Calculated properties

crystal	space group	method	computed bandgap [eV]
NbO6SnSr2	P4/mmm	TPSS	0.00